Ni2AuCd (P4/mmm) / rSCAN / mean Fermi velocity 3.110 10⁵ m/s
MgCu2Sn (P4/mmm) / DFT-PBEsol (remark: doubtful) / mean Fermi velocity 10.40 10⁵ m/s
CaLaNi (I4mm) / rSCAN (remark: doubtful) / mean Fermi velocity 2.902 10⁵ m/s
CV2 (P-3m1) / SCAN (remark: doubtful) / mean Fermi velocity 2.289 10⁵ m/s
TiBiS2 (P-6m2), [11-20], [0001] shear strain component = +3.6% / DFT-PBEsol (remark: doubtful) / mean Fermi velocity 4.323 10⁵ m/s
MgVPd2 (P4/mmm) / DFT-HSE06 (remark: doubtful) / mean Fermi velocity 4.917 10⁵ m/s
AgGa2Ge (P4/mmm) / DFT-PBEsol (remark: doubtful) / mean Fermi velocity 11.33 10⁵ m/s
Sc2ZrZn (P4/mmm) / r2SCAN+rVV10 (remark: doubtful) / mean Fermi velocity 2.426 10⁵ m/s
Cd2ScGe (P4/mmm), on the lattice of Mg2ScGe / DFT-HSE06 (remark: doubtful) / mean Fermi velocity 9.551 10⁵ m/s
AuCa (Cmcm) / DFT (LDA) (remark: doubtful) / mean Fermi velocity 5.075 10⁵ m/s
ordered In0.5Ga0.5Bi (Pmm2) / PBEsol+D3(BJ) (remark: doubtful) / mean Fermi velocity 9.339 10⁵ m/s
ordered Ti0.5Zr0.5 (Pmma) / DFT-HSE06 (remark: doubtful) / mean Fermi velocity 3.943 10⁵ m/s
ZrTaRu2 (P4/mmm) / DFT-PBEsol (remark: doubtful) / mean Fermi velocity 3.400 10⁵ m/s
RuAl3 (P-3m1) / M06-SX (remark: doubtful) / mean Fermi velocity 8.349 10⁵ m/s
TaMoW2 (Fm-3m), using the TaNbW2 cell parameters / LAK (remark: doubtful) / mean Fermi velocity 7.575 10⁵ m/s
HfNbC2 (R-3m), +1% biaxial strain in the (11-20) plane / DFT (LDA) / mean Fermi velocity 6.339 10⁵ m/s / energy relative to the unstrained cell 4.622 meV/atom / mean in-plane stress, positive in tension 6.279 GPa
TaNb3 (P2/m), on the lattice of TaMo3 / DFT-r2SCAN (remark: doubtful) / mean Fermi velocity 4.750 10⁵ m/s
lanthanum dibromide (R3m), +2.4% equibiaxial strain in (0001), other strain components zero / DFT (LDA) / mean Fermi velocity 0.967 10⁵ m/s
AuLi3 (Pm-3m) / DFT-PBEsol (remark: doubtful) / mean Fermi velocity 7.089 10⁵ m/s
rhodium metal (P63/mmc) / TM / mean Fermi velocity 4.109 10⁵ m/s
ordered Hf0.5Zr0.5Mo (Fm-3m) / SCAN / mean Fermi velocity 4.487 10⁵ m/s
AgSbSn (I4mm) / BEEF-vdW (remark: doubtful) / mean Fermi velocity 8.055 10⁵ m/s
VAg (P4/nmm) / TM (remark: doubtful) / mean Fermi velocity 3.296 10⁵ m/s
Sr2MgAl (P4mm) / DFT-r2SCAN / mean Fermi velocity 4.307 10⁵ m/s